Co substituting for Cu (2-fold site) in CuSbS2 [P-1] (1 in 8) was studied in r2SCAN, where its lattice parameter a equals 4.910 Å, its lattice parameter b equals 6.407 Å, its c lattice constant equals 12.14 Å, its average bond length at the dopant site (2 nearest neighbors) equals 2.238 Å and its volume change per atom equals -3.269 %.
SrMg2Zn2O5 (strontium magnesium zinc oxide) [C2/m] was studied in PBEsol (remark: doubtful), where its mh* (harmonic average over directions) equals 1.067 m_e.